elemental silicon, single vacancy complexed with a substitutional Sn impurity, charge +1, spin 1/2, about C2h symmetry, nucleus: Si with 4 Si at 2.35 to 2.36 Å, 3.89 Å from the atom with the most spin, mean of 4 alike
functional: r2SCAN on HSE06 geometries
remark: sensitive to the k-mesh; the isotropic part lacks core polarization
Fermi-contact hyperfine coupling a for silicon-29: -10.0 MHz
anisotropic ²⁹Si hyperfine constant b (A∥ = a + 2b): -2.97 MHz

4H-carborundum (P63mc), N dopant on a C site complexed with an As dopant on a Si site, 4H polytype, charge +1, spin 1/2, on the hexagonal site of C and the quasi-cubic site of Si, about Cs symmetry, nucleus: Si with 4 C at 1.88 Å, 3.03 Å from the atom with the most spin
functional: r2SCAN on HSE06 geometries
remark: the isotropic part lacks core polarization
Fermi-contact hyperfine coupling a for silicon-29: -19.1 MHz
anisotropic ²⁹Si hyperfine constant b (A∥ = a + 2b): -1.97 MHz